Computed values

GaAl2C (P63/mmc) was studied in GGA-PBEsol (remark: without LO-TO splitting), where its highest optical phonon frequency at Γ equals 612 cm^-1.
Within r²SCAN, triclinic Br5 Cl1 Cs1 In1 Pb1 (P1) (at 1.5 gigapascals) is found to have a calculated minimum direct energy gap of 3.105 eV.
Within PET-OMAD-S (machine-learned potential), trigonal Al2 In1 N2 Sb1 (P3m1) is found to have a volume per atom of 16.9 Å3/atom.
Ru2As3P (Pm) (-1.2% biaxial strain in the (001) plane) was studied in HSE, where its longest As–neighbour distance in the first coordination sphere equals 2.484 Å and its strain perpendicular to the (001) plane equals 0.458 %.